Simulation summary

## LiPSe2 (space group Cc), on the lattice of LiAsSe2
GGA-PBE results
remark: doubtful
mean electronic relative permittivity: 8.442
long-wavelength refractive index (mean over directions): 2.906

## GeAsSe, freestanding sheet, +1% biaxial strain in its plane
PET-MAD-S 1.6+D3(BJ) (machine-learned potential) results
lowest optical phonon at the zone centre (negative if imaginary): 34.78 cm⁻¹